TiSnHfN3 [P3m1] was studied in DFT-PBEsol, where its density of states within about 0.2 eV of the Fermi level equals 0.097 states/eV per atom.

Fe4CdP4S [I4/mmm] was studied in DFT (r2SCAN), where its density of states within about 0.2 eV of the Fermi level equals 0.789 states/eV per atom, its spin polarisation near the Fermi level equals -33.24 % and its largest spin moment on one atom equals 2.182 μB.

PbBiGaTe4 [I-4m2] was studied in DFT (r2SCAN) (remark: doubtful), where its density of states within about 0.2 eV of the Fermi level equals 0.276 states/eV per atom.

Pd3Co [P4/mmm] (under 16 GPa) was studied in DFT-PBEsol, where its density of states within about 0.2 eV of the Fermi level equals 0.916 states/eV per atom, its mean Fermi velocity equals 3.945 10⁵ m/s, its spin polarisation near the Fermi level equals -47.47 % and its largest spin moment on one atom equals 1.951 μB. When Pd3Co (phase not stated) at ambient pressure is measured, the ordered moment is 2 μB (for Co, neutron diffraction).

Within DFT-PBE, NaInB2C2 [P-3m1] (at 6 GPa) is found to have a density of states within about 0.2 eV of the Fermi level of 0.204 states/eV per atom.

TiAgK2F6 [Fm-3m] was studied in DFT-PBEsol (remark: doubtful: the average over energy may be far from the value at the Fermi level itself, and can even change the other way), where its density of states within about 0.2 eV of the Fermi level equals 1.012 states/eV per atom.

Be3AlPBi2 [P-6m2] (at 4 GPa) was studied in RPBE, where its density of states within about 0.2 eV of the Fermi level equals 0.227 states/eV per atom.

Within LAK, NbWS4 [P-6m2] is found to have a density of states within about 0.2 eV of the Fermi level of 0.420 states/eV per atom.

ZrMoMn2Ru4 [R-3m] (+0.75% biaxial strain in the (0001) plane) was studied in DFT (LDA), where its density of states within about 0.2 eV of the Fermi level equals 0.777 states/eV per atom, its spin polarisation near the Fermi level equals 52.57 % and its largest spin moment on one atom equals 3.212 μB.

NiAs-type CrTe (biaxial ε∥ = -1%, (0001) plane) was studied in DFT-PBEsol, where its density of states within about 0.2 eV of the Fermi level equals 0.739 states/eV per atom, its mean Fermi velocity equals 3.614 10⁵ m/s, its spin polarisation near the Fermi level equals 38.92 %, its largest spin moment on one atom equals 2.973 μB, its energy relative to the unstrained cell equals 1.664 meV/atom and its mean in-plane stress, positive in tension equals -1.167 GPa. In the lab, unstrained CrTe (NiAs type, P63/mmc) shows an ordered moment of 2.45 μB (for Cr).

Within vdW-DF-cx, Ga6WZr [C2/m] (biaxial ε∥ = +1%, (010) plane) is found to have a density of states within about 0.2 eV of the Fermi level of 0.337 states/eV per atom.

SnSi4C2Ge3 [Cm] (uniaxial [001] strain of -2%) was studied in DFT-PBE, where its density of states within about 0.2 eV of the Fermi level equals 0.112 states/eV per atom, its energy relative to the unstrained cell equals 4.652 meV/atom and its uniaxial stress, positive in tension equals -4.262 GPa.